First-principles data

When a surface Ru atom (bonded to 9 Ru, and to Ta of the adsorbate; level with the adsorbate-free surface's top heavy atom) beside intact adsorbed Ta(NtBu)(NEt2)3 on bare Ru(0001) (coverage 0.63 per nm²) is calculated with RPBE ΔSCF on r²SCAN+rVV10 geometries (remark: its lab check passed, but had no case like this), the core-level Ru 3d5/2 binding energy (from the Fermi level, calibrated to one measured line) is 279.61 eV and the core-level Ru 3d5/2 binding-energy shift (relative to the substrate's own line) is -0.39 eV.